Task: estimate the r2SCAN result for Sr3VO6 (space group Cmc21).
Answer: electron density-of-states effective mass 11 m_0, conduction band effective density of states N_c at 300 K 8.7e+20 per cm³, gap to the next-higher conduction band in the same spin channel 0.00 eV, m_h 19 m_0, effective hole mass for density of states calculations 9.8 m_0 and effective valence band density of states (300 K) 7.6e+20 per cm³

Q: What does r2SCAN give for CrV7 (space group I4/mmm)?
A: The interband ε_2 at 0.5 eV is 82, the interband ε_2 at 0.75 eV is 22, the interband ε_2 at 1 eV is 14, the interband ε_2 at 1.25 eV is 14, the interband ε_2 at 1.5 eV is 17 and the interband ε_2 at 2 eV is 23.

Q: What does r2SCAN give for AgF6HfRb (space group P-31c)?
A: The distance between the nearest hafnium and fluorine atoms is 2.01 Å, the distance between the nearest silver and fluorine atoms is 2.47 Å and the distance between the nearest rubidium and fluorine atoms is 2.83 Å.

Q: What does r2SCAN give for AlCmO3 (space group R-3c)?
A: The volume is 10.6 Å3/atom.

Q: What does r2SCAN give for As4Ba5Cd2O2 (space group C2/m)?
A: The r2SCAN band gap without spin-orbit coupling is 0.47 eV.

Task: estimate the r2SCAN+rVV10 result for Cl4IRb (space group I4/mcm).
Answer: Rb 4p PDOS per atom integrated over occupied states 6.0, occupied Rb 4p band center relative to the valence band maximum -8.66 eV, I 5p PDOS per atom integrated over occupied states 3.9, Cl 3p PDOS per atom integrated over occupied states 5.5 and occupied Cl 3p band center relative to the valence band maximum -1.59 eV

Task: estimate the r2SCAN result for FeNi12Si3 (space group P4/mmm).
Answer: calculated E_gap 0.00 eV

Task: estimate the r2SCAN result for Al3Co2Zn (space group P4/mmm).
Answer: shear modulus 83.3 GPa, elastic modulus (E) 209 GPa, Poisson's ratio σ 0.25, ρ_calc 5.84 g/cm3, B 140 GPa and universal anisotropy 0.76

Task: estimate the r2SCAN result for PdSbSc (space group P63mc).
Answer: plasma frequency 1.10 eV, Fermi velocity v_F (rms) 2.72 ×10⁵ m/s, λ × ρ_0 181 ×10⁻¹⁶ Ω m², lowest plasma frequency ω_p 0.77 eV, ħω_p (max) 1.23 eV and resistivity–mean free path product along the best axis 170 ×10⁻¹⁶ Ω m²

Q: What does r2SCAN give for CoPdTa (space group C2/m)?
A: The plasma frequency is 2.31 eV, the Fermi velocity v_F (rms) is 3.14 ×10⁵ m/s, the λ × ρ_0 is 32.0 ×10⁻¹⁶ Ω m², the lowest plasma frequency ω_p is 2.19 eV, the ħω_p (max) is 2.42 eV and the resistivity–mean free path product along the best axis is 30.8 ×10⁻¹⁶ Ω m².

Q: What does r2SCAN give for CoGe2IrSr (space group I-4m2)?
A: The magnitude of the Co spin magnetic moment with spin-orbit coupling is 0.63 μ_B.

Q: What does r2SCAN give for CaNi2Pt (space group R-3m)?
A: The average QTAIM atomic volume of Ca is 12.5 Å3, the average QTAIM atomic volume of Ni is 14.6 Å3 and the average QTAIM atomic volume of Pt is 20.8 Å3.

Q: What does r2SCAN+SOC give for Rb2KCl3 (space group Immm)?
A: The r2SCAN band gap with spin-orbit coupling is 5.67 eV.

Q: What does r2SCAN give for Cu7MgO20Y8 (space group P1)?
A: The net magnetic moment μ is 0.03 Bohr magnetons per atom.

Task: estimate the r2SCAN shifted to the HSE06 gap result for Ge3NaP3 (space group Pmc21).
Answer: calculated onset energy in excess of the band gap E_g 0.41 eV, E_onset (direct absorption, α = 10/μm) 2.87 eV, direct-transition absorption coefficient α(589 nm) 0.25 per μm and ideal solar conversion efficiency of a 0.5 micron thick PV cell without phonon-assisted absorption 14.5 %

Task: estimate the r2SCAN result for CGaTaV (space group P-3m1).
Answer: Re ε_r at 633 nm wavelength 6.0 and imaginary part of the dielectric constant at a wavelength of 633 nm 20

Task: estimate the r2SCAN result for Ba2CuSi (space group Amm2).
Answer: Ba 5p PDOS per atom integrated over occupied states 6.0, occupied Ba 5p band centre relative to E_F -14.30 eV, Cu 3d PDOS per atom integrated over occupied states 9.8, occupied Cu 3d band centre relative to E_F -3.25 eV, Si 3p PDOS per atom integrated over occupied states 4.1 and occupied Si 3p band centre relative to E_F -2.00 eV

Task: estimate the HSE06 result for AlMgO5P (space group P21/c).
Answer: calculated E_gap 7.03 eV

Q: What does r2SCAN give for InLa4Pd12 (space group Im-3m)?
A: The average QTAIM atomic volume of La is 19.7 Å3, the average QTAIM atomic volume of Pd is 19.3 Å3 and the average QTAIM atomic volume of In is 17.9 Å3.

Task: estimate the r2SCAN result for KZn(HPO4)(H2PO4)·H2O (space group P-1).
Answer: magnitude of the Zn quadrupole coupling constant 7.58 MHz and highest zero-field quadrupole resonance frequency of the Zn nuclei 2.05 MHz

Q: What does r2SCAN+rVV10 give for AuCl3Cs4 (space group Cmmm)?
A: The ΔH_f is -1.78 eV/atom.

Task: estimate the r2SCAN+rVV10 shifted to the HSE06 gap result for Ca2I6Sn (space group P-31m).
Answer: refractive index perpendicular to the c axis at 589 nm 2.33 and refractive index along the c axis at 589 nm 2.27

Q: What does r2SCAN shifted to the HSE06 gap+SOC give for Ca2F2Po (space group I4/mmm)?
A: The n_∞ is 2.34, the high-frequency dielectric constant is 5.49, the refractive index at a wavelength of 589 nm is 2.64, the zero-frequency electronic birefringence Δn(0) is 0.291, the Δn at 589 nm is 0.557 and the E_onset (direct absorption, α = 1/μm) is 2.18 eV.

Q: What does r2SCAN give for AgAuGa2S4 (space group I-4)?
A: The distance between the nearest gallium and sulfur atoms is 2.29 Å, the distance between the nearest gold and sulfur atoms is 2.52 Å and the distance between the nearest silver and sulfur atoms is 2.54 Å.

Task: estimate the r2SCAN result for Al12Co (space group Im-3).
Answer: average QTAIM atomic volume of Co 23.0 Å3 and average QTAIM atomic volume of Al 15.1 Å3

Q: What does r2SCAN give for Li3AmAs2 (space group P-3m1)?
A: The ΔH_f is -1.01 eV/atom.

Task: estimate the r2SCAN+rVV10 result for C4H2Cl2N2 (space group P21/c).
Answer: m_h* at 13° from [101] 6.3 m_0, effective hole mass parallel to b 11 m_0 and m_h* at 18° from [10−1] 21 m_0

Q: What does r2SCAN+U give for Ba2MnO6Ta (space group Pnma)?
A: The C11 is 253 GPa, the C12 is 111 GPa, the C13 is 53.7 GPa, the C22 is 268 GPa, the C23 is 102 GPa and the C33 is 238 GPa.

Task: estimate the r2SCAN result for K3PO4·7H2O (space group P21).
Answer: conduction-band effective mass 0.53 m_0

Q: What does r2SCAN give for Cs4Mo5O22P2 (space group C2221)?
A: The electric field gradient V_zz at P is 5.00 ×10²¹ V/m² and the P quadrupolar asymmetry parameter η_Q is 0.40.

Q: What does r2SCAN give for BCo3Sn (space group Pm-3m) (remark: metallic, and in good metals electrons carry most of the heat)?
A: The B/G ratio is 1.95, the longitudinal acoustic velocity is 5.98 km/s, the shear-wave speed c_s is 3.30 km/s, the mean sound speed is 3.68 km/s, the θ_D is 486 K and the amorphous limit of the lattice thermal conductivity is 1.4 W m⁻¹ K⁻¹.

Task: estimate the r2SCAN result for FeGa2Ge4La2 (space group I4/mmm).
Answer: maximum sphere-projected spin moment 2.83 μ_B